First-principles data

vacancy-ordered double perovskite Cl6Cs2Pb (Fm-3m)
functional: PBE+D3(BJ)
remark: doubtful
hole effective mass (harmonic mean over directions): 2.111 mₑ

tetragonal BaSr2Nb3O9 (barium strontium niobium oxide) (P4/mmm), (001) biaxial strain, ε = -1.5%
functional: PBEsol
average in-plane stress (σ_xx + σ_yy)/2 (tensile > 0): -6.384 GPa

CSi3 (P3m1), +1.2% biaxial strain in the (0001) plane
functional: MACE-MPA-0 (machine-learned potential)
mean atomic volume: 14.8 A^3/atom

Mo4SSe4Te3 (P3m1), +1% biaxial strain in the (0001) plane
functional: PBE+D3(BJ)
lattice strain Δd/d_0 of the (0001) planes: -0.429 %

orthorhombic TiV2NbSi8 (titanium vanadium niobium silicide) (Pmm2)
functional: MACE-MPA-0 (machine-learned potential)
mean atomic volume: 13.7 A^3/atom

tetragonal LaRhGe3 (lanthanum rhodium germanide) (I4mm), ε_biax = +2.4% in the (110) plane, all other strains zero
functional: MACE-MPA-0 (machine-learned potential)
strain-induced change in total energy: 15.88 meV atom⁻¹
average in-plane stress (σ_xx + σ_yy)/2 (tensile > 0): 4.931 GPa

monoclinic LiZr2S4 (lithium zirconium sulfide) (C2/m)
functional: PET-OMat-S (machine-learned potential)
ΔE_f: -1.59 eV per atom

orthorhombic BeCd2S2Se (Imm2)
functional: PBE
theoretical electronic band gap: 1.52 eV